Calculated properties

Re$_{3}$CoOs (P2$_{1}$/m) by r2SCANh (remark: the magnetic order is undecided) -> net spin moment 0.24 μ_B/atom